First-principles data

Ti3TaCN (Amm2) was studied in DFT-PBEsol, where its formation enthalpy equals -1.1 eV atom⁻¹.
Within RPA@r²SCAN, Ta2AlSe2 (R-3m) is found to have a formation enthalpy of -0.4 eV atom⁻¹.
KBaBi (F-43m) was studied in DFT-HSE06, where its formation enthalpy equals -0.8 eV atom⁻¹.
Within DFT (LDA), ordered Sn0.5Si0.5O2 (Cmmm) is found to have a formation enthalpy of -2.4 eV atom⁻¹.